Calculated properties

crystal  space group  case  method  electron work function [eV]
NiZnInSb(11-20) slab  P3m1  slab thickness = 4.2 Å  DFT-PBE  4.31